Calculated properties

reconstructed amorphous InGaZnO<sub>4</sub> with OH, plus 6.9 HCl per nm², recoil ejection of ZnCl2 from the surface, one run with ZnCl<sub>2</sub> recoiling as a unit at an initial 2.843 eV along the outward normal, bound to the surface by 2 Zn–Cl bonds, its Zn starting 2.13 Å below the uppermost atom, 1.16 nm² supercell at 0 K; r2SCAN molecular dynamics (remark: may be off, as the trajectory didn't conserve energy well; a learned potential made the glass); surface-normal KE of ZnCl<sub>2</sub> at 343.3 fs 0.34 eV